{"compound": "monoclinic Tl₃SbS₃", "space_group": "Cm", "method": "r2SCAN", "⟨dNN⟩ (Tl site, 4-fold coordination) [Å]": 2.676}
{"compound": "monoclinic TlAlSSe", "space_group": "Pm", "method": "r2SCAN+D3(BJ)", "⟨dNN⟩ (Tl site, 4-fold coordination) [Å]": 2.677}
{"compound": "monoclinic Cu₂Tl₂STe₃", "space_group": "C2", "method": "r2SCAN", "⟨dNN⟩ (Tl site, 4-fold coordination) [Å]": 2.842}
{"compound": "monoclinic Tl₄SiGe₃P₄", "space_group": "Cm", "method": "r2SCAN", "⟨dNN⟩ (Tl site, 4-fold coordination) [Å]": 2.602}
{"compound": "TlPS2Se2", "space_group": "C2", "method": "r2SCAN", "⟨dNN⟩ (Tl site, 4-fold coordination) [Å]": 2.654}